Simulation summary

zinc-blende GaP [F-43m], Pd on Ga's site, net spin 2 μB at charge -1 and 1 μB at charge -2
functional: DD-r2SCAN
remark: the spin is unsure; from an extrapolated curve; such barriers missed their lab check, and real ones can be far lower
classical electron-capture energy barrier from the crossing of the configuration-coordinate curves, initial charge -1: 0.79 eV
classical h⁺ capture barrier (CCD curve crossing, q_initial = -2): 2.44 eV

zinc-blende ZnS [F-43m], Al on Zn's site next to a vacancy of S, charge -1
functional: r2SCAN
remark: such values missed their lab check, which had only other elements
ΔEB(S 2p) relative to the perfect crystal (initial state, mean of 2 atoms 4.1 Å from the defect centre): -0.52 eV
initial-state S 2p core-level binding energy shift relative to the pristine crystal for an atom 4.4 Å from the defect center: -0.79 eV
ΔEB(S 2p) relative to the perfect crystal (initial state, mean of 2 atoms 4.8 Å from the defect centre): -0.64 eV
initial-state Zn 2p core-level binding energy shift relative to the pristine crystal for an atom 5.3 Å from the defect center: -0.52 eV

O2 interstitial in amorphous Ga-Zn oxide with a cation ratio of Ga:Zn = 1:2, Fermi level at the conduction band minimum, against O2 gas
functional: DD-PBE0
remark: a learned potential made the glass; not checked against measurements, and a related check on crystals missed; without dispersion
standard deviation of the defect formation energy over void-adjacent sites (q = 0): 0.33 eV
standard deviation of the defect formation energy over void-adjacent sites (q = -1): 0.38 eV
standard deviation of the defect formation energy over void-adjacent sites (q = -2): 0.37 eV

a-In-Nb-O (In:Nb = 5:1) containing an H_i defect, mean over 6 sites with 3 In around the hydroxyl's O, Fermi level at the conduction band minimum, against ½H2
functional: HSE06
remark: a learned potential made the glass; not checked against measurements; single trapped electrons weren't searched, and may be lower in hybrids
E_f (q = +1): -0.72 eV

AlN (aluminum nitride), Au(Al) center, charge +1, spin 3/2, about C3v symmetry, nucleus: Al with 4 N at 1.87 to 1.89 Å, 3.17 Å from the atom with the most spin, mean of 6 alike
functional: PBEsol on HSE06 geometries
remark: the sign means little, as η is near 1
²⁷Al CQ: -2.89 MHz

BN [F-43m], B on N's site at the perfect screw dislocation, Burgers vector 1/2⟨110⟩, line along ⟨110⟩, lowest core structure found, one defect per 10.2 Å of line
functional: HSE06 on r2SCAN geometries
remark: not checked against measurements
ground-state charge of the core-segregated defect with EF at the middle of the band gap: 0.00 e
equilibrium charge state q in the bulk for EF = E_VBM + Eg/2: -1 e
ε(+1/0) − E_VBM,bulk at the core: 2.14 eV
ε(0/-2) − E_VBM,bulk at the core: 4.04 eV
Fermi level above the bulk VBM at which the defect in the bulk changes between charge states +2 and +1: 0.30 eV
Fermi level above the bulk VBM at which the defect in the bulk changes between charge states +1 and 0: 1.34 eV

O at the Σ9 (221)[1-10] symmetric tilt boundary in face-centred cubic Ir, 1.13 solute atoms per nm²
functional: PBEsol
remark: the same calculation in r2SCAN missed its lab check
strongest-binding-site segregation energy, relative to the most stable site in bulk Ir (negative if bound): -0.98 eV

Al(C2H5)3(ads) → Al(C2H5)2(ads) + C2H5(ads) on CoAl(110) (Al/Co termination, Al precoverage 14.3 nm⁻²), 0.91 nm² cell
functional: harmonic transition-state theory on optB88-vdW//rev-vdW-DF2
remark: the same calculation in rev-vdW-DF2 missed its lab check on clean surfaces' barriers; the saddle has no imaginary mode on a rigid slab; may be too fast, as any rise to the separated fragments isn't counted
log10 of the reaction probability per gas-surface collision at 300 °C: 0.0

gaseous Sb(SMe)3, name: tris(methanethiolato)antimony
functional: binary-encounter-Bethe (BEB) theory on Hartree-Fock orbitals with an ωB97M-V threshold
remark: not checked against measurements
electron-impact total ionization cross section (TICS) at 70 eV: 24.1 Å²
electron-impact total ionization cross section (TICS) at 100 eV: 22.7 Å²
electron-impact total ionization cross section (TICS) at 200 eV: 17.1 Å²
electron-impact total ionization cross section (TICS) at 500 eV: 9.62 Å²
electron-impact total ionization cross section (TICS) at 1000 eV: 5.73 Å²

initially bare Nb(110), after adsorbing 4.3 N per nm², removal of one surface atom as Nb(g), 0.92 nm² cell
functional: RPBE//r2SCAN+rVV10
remark: not checked against measurements; an upper bound
removal energy at the easiest site found, with any ligands taken from the surface: 7.35 eV

GaN (gallium nitride), Li(Ga)-Be(i) associate, charge +1, spin 1/2, about Cs symmetry, nucleus: N with 1 Li at 1.93 Å and 3 Ga at 1.95 to 2.03 Å, with the most spin
functional: HSE06
¹⁴N principal hyperfine coupling constant (smallest in magnitude): -10.6 MHz
intermediate-magnitude principal value of the ¹⁴N hyperfine tensor: -10.8 MHz
A(¹⁴N) principal value (largest in magnitude): 96.3 MHz
core contribution to A_iso(¹⁴N): -36.1 MHz

gaseous Ba2(C9H19N4)4 in the saturated vapor over solid Ba2(C9H19N4)4 (C9H19N4 has SMILES CC(=CC(C)=NN(C)C)[N-]N(C)C), molecular crystal, space group P-1, 1 formula unit per primitive cell
functional: r2SCAN+rVV10//rev-vdW-DF2
remark: the same calculation in rev-vdW-DF2 missed its lab check on differences between like compounds; melting and decomposition are ignored; a very soft mode may overstate the entropy and pressure
mole fraction in the saturated vapor at a total pressure of 1 Torr: 5e-05

bare β-Si3N4(0001), O atom (in C5HF6O2; bonded to C, and to Si of the surface; one of 2 alike) of reacted hexafluoroacetylacetone (enol) (split into C5HF6O2 (on N and Si) and H (on N)), coverage 0.67 per nm²
functional: HSE06 ΔSCF on r2SCAN+rVV10 geometries
remark: its lab check passed, but had no case like this; the surface is metastable, as it has a lower form; other products may be lower
O 1s binding energy (referenced to the vacuum level of the adsorbate-free surface, calibrated to one measured line): 537.66 eV

orthorhombic Ni-Al compound NiAl3 [Pnma, #62], cementite-type structure, axes c < a < b, in tension along [010], other stresses relaxed
functional: r2SCAN
remark: not checked against measurements; approximate; only a few wavevectors were tested
Cauchy stress at the first lattice instability (elastic type): 12.9 GPa
nominal tensile strain at the onset of instability: 11.3 %

(0001)-oriented crystalline SiO2 (α-quartz) with 9.7 geminal surface hydroxyls per nm², surface O atom (bonded to H and Si, and to In of the adsorbate; donating an H bond to O; 0.2 Å below the adsorbate-free surface's top heavy atom) beside intact adsorbed InCl3, coverage 0.70 per nm²
functional: r2SCAN+rVV10
internuclear distance of the oxygen-hydrogen bond: 1.01 Å
internuclear distance of the oxygen-silicon bond: 1.65 Å
bond length between surface O and adsorbate In: 2.21 Å
length of the hydrogen bond donated to oxygen, measured between H and the acceptor: 1.59 Å

surface step MoF6* + B* → MoF5* + BF* on an Mo(110) slab carrying 23.2 preadsorbed B atoms per nm², 1.12 nm² cell
functional: harmonic transition-state theory on optB88-vdW//rev-vdW-DF2
remark: the same calculation in rev-vdW-DF2 missed its lab check on clean surfaces' barriers; a ligand has nearly left the adsorbed molecule; the path's real top is probably higher; only an estimate, as no saddle converged
lg(k_rev/s⁻¹) at 300 °C, site-normalised, unit coverages: -0.6

gaseous CuOI
functional: ωB97M-V//ωB97X-D3(BJ)
remark: the singlet is spin-contaminated, so the true gap may be twice this
singlet energy relative to the triplet: 36.1 kJ/mol

a shorted capacitor of tetragonal (P4mm) PbZr0.5Ti0.5O3 (001) between Ni-ended NiAl(001) electrodes, 16 cation planes thick, ending in (Zr,Ti)O2 below and PbO above, ordered alloy, CsCl-type NiAl strained to fit the film, abrupt single-domain model, polarized away from the top interface, planes counted from the interface that the polarization points away from
functional: r2SCAN+rVV10
remark: not checked against measurements
average cation charge from Bader analysis in cation layer 13: 1.40 e
average cation charge from Bader analysis in cation layer 14: 2.47 e
average cation charge from Bader analysis in cation layer 15: 1.39 e
average cation charge from Bader analysis in cation layer 16: 2.16 e

gas-phase abstraction Ru(Me-amd)2(CO)2 + OH → Ru(CH3NC(CH2)NCH3)(Me-amd)(CO)2 + H2O, Me-amd: N,N'-dimethylacetamidinate
functional: ωB97M-V//ωB97X-D3(BJ)
remark: this method missed its lab check on activation energies
activation enthalpy at 298 K relative to the separated reactants on the doublet surface: -1.0 kJ/mol

isolated Zn adatom at the A-type step (square microfacet) of Re(0001)
functional: transition-state theory on r2SCAN+rVV10
remark: this method missed its lab check on barriers
step-down hop rate per path at 25 °C: 3.3e+07 s⁻¹
step-down hop rate per path at 100 °C: 3.1e+08 s⁻¹
step-down hop rate per path at 250 °C: 4.1e+09 s⁻¹
step-down hop rate per path at 400 °C: 1.7e+10 s⁻¹

amorphous Ga2O3, O atom (bonded to 3 Ga; 3.96 Å from the defect) at an O vacancy holding one H (charge +1; as H on metal; the missing O was bonded to 3 Ga; nearest metals Ga at 1.9 Å, Ga at 1.9 Å, Ga at 2.2 Å, Ga at 3.2 Å and Ga at 3.4 Å)
functional: LAK on r2SCAN geometries
remark: such values missed their lab check; a learned potential made the glass
NQCC C_Q for ¹⁷O: 5.19 MHz

CoCp2 adsorbed on Co/Si-terminated CoSi(100) precovered with 10.2 H per nm², 1.56 nm² cell
functional: RPBE//rev-vdW-DF2
remark: the same calculation in rev-vdW-DF2 missed its lab check on clean surfaces; includes a transfer of charge that depends on the cell, and is probably overstated
energy of adsorption (negative = exothermic): -0.33 eV

gas-phase ligand exchange Rh(EtCp)(CO)2 + AlCl3 → RhCl(CO)2 + Al(EtCp)Cl2
functional: r2SCAN-D4//ωB97X-D3(BJ)
remark: not checked against measurements
enthalpy change of the reaction at 298 K: 147.7 kJ/mol

Cu interstitial within a freestanding 1T-PtSe2 monolayer
functional: rev-vdW-DF2
stable defect charge q (EF = midgap): 0.00 e

gadolinium-doped HfO2 in the polar Pca2_1 phase, Gd on 6.25% of cation sites with compensating V_O on 1.56% of O sites, (001) film at -2% biaxial strain, one quasi-random Hf30Gd2O63 cell, uniform polarization reversal with the polar and spacer layers swapping roles
functional: r2SCAN+rVV10
mean anion travel with respect to the cation sublattice: 0.568 Å
Z* of an anion averaged over its travel: -2.02 e

amorphous phase of In-Ga-Zn-O with 1:3:6 cation stoichiometry, H atom (of a hydroxyl; nearest O at 0.979 and 1.97 Å; its O has Zn at 1.96 Å (which has 4 O), Zn at 2.00 Å (4 O), Zn at 2.21 Å (4 O)) at interstitial H (charge +1; as a hydroxyl; nearest metals Zn at 2.4 Å, Zn at 2.4 Å, Zn at 2.6 Å, Ga at 2.8 Å and Zn at 2.8 Å)
functional: LAK on r2SCAN geometries
remark: such values missed their lab check, which had only other elements; a learned potential made the glass; includes a lasting rearrangement of the glass
NQCC C_Q for ²H: 0.255 MHz
quadrupole asymmetry parameter η: 0.05

water-induced Ta–O bond scission in aqueous TaO(OH)2-OTaO(OH)2 (a molecular model of Ta2O5), no further explicit waters, etchant at 1 mol/L, hydrolysis
functional: LC-ωPBE-D3(BJ)/SMD//B3LYP-D4
remark: this method missed its lab check; the change with temperature is unreliable; the metal has fewer neighbors than in many solids, so may react far more easily than its film; the metal may hold too few waters; ωB97M-V's barriers on metals are below measured ones; forms with a further bridge, which can be much lower, were left out
log10 k (Eyring, per bond, k in s⁻¹, 80 °C, pure water): 5.5
log10 k (Eyring, per bond, k in s⁻¹, 160 °C, pure water): 6.7

the reaction OH* → H* + O* on Hf/N-terminated HfN(100)
functional: harmonic transition-state theory on rev-vdW-DF2
remark: this method missed its lab check on barriers; the barrier may be too low, as DFT didn't follow the whole path
log10 of the forward rate constant in s⁻¹ at 200 °C: -3.1
log10 of the forward rate constant in s⁻¹ at 300 °C: -0.6
log10 of the forward rate constant in s⁻¹ at 400 °C: 1.2
lg(k_rev/s⁻¹) at 300 °C, site-normalised, unit coverages: 1.0

Li+Ta co-substituted rocksalt AlN (cation-site fractions: 16.7% Li, 16.7% Ta), stress-free, one quasi-random Al32Li8Ta8N48 cell
functional: r2SCAN+rVV10
mean atomic charge of Al from Bader analysis: 2.54 e
mean atomic charge of Ta from Bader analysis: 2.62 e
mean atomic charge of Li from Bader analysis: 0.88 e
mean atomic charge of N from Bader analysis: -2.27 e

hydrogen-terminated germanium (111) with one hydrogen atom on every surface atom, gain peak (mostly the Ge-H stretch of GeH bonded to three Ge) in the infrared difference spectrum (after less before, reacting groups only, field normal to the surface, 20 cm-1 line width) of the step Ge-H* + MoO2Cl2 → Ge-MoO2Cl* + HCl, 1.2 nm² cell
functional: r2SCAN+rVV10
remark: the product may have lower forms
harmonic normal-mode frequency: 2074 cm^-1

the aqueous conversion of [Co(CH2N5)2(OH)(H2O)]⁻ (tetrahedral, quartet, ligand bound by 2 ring N) to [Co(CH2N5)2(OH)(H2O)2]⁻ (trigonal bipyramidal, quartet, ligand bound by 2 ring N), balanced by liquid water; ligand, in any protonation state: 5-aminotetrazolate
functional: ωB97M-V/SMD//B3LYP-D4 with 12 explicit outer waters and a learned potential's vibrations
remark: not checked against measurements; unsure by about 10 kJ/mol
change in standard Gibbs free energy at 25 °C: 1.0 kJ/mol

attack of aqueous HF that severs the Zn–O bond of Zn(OH)(H2O)2–OGa(OH)2(H2O) (a molecular model of indium, gallium, zinc or tin oxides such as IGZO or ITO), 3 further explicit waters, etchant at 1 mol/L, a path on which the metal first binds the new group
functional: ωB97M-V/SMD//B3LYP-D4
remark: this method missed its lab check; includes the metal's uptake of water; the metal may hold too few waters; forms with a further bridge, which can be much lower, were left out
G_rel of the reactant complex (RC) at 25 °C, with the infinitely separated reactants set to zero: -42.5 kJ/mol
free energy of the Zn–F bond-forming transition state TS1 relative to the isolated reactants at 25 °C: -18.9 kJ/mol
Gibbs energy with respect to the infinitely separated reactants of the intermediate with the bond intact and a new group other than water coordinated to the metal at 25 °C: -40.2 kJ/mol
Gibbs energy at 25 °C of the second transition state, where the zinc–oxygen bond breaks, referenced to infinitely separated reactants: -12.0 kJ/mol
relative Gibbs energy of the post-reaction complex (25 °C, separated reactants as zero): -32.9 kJ/mol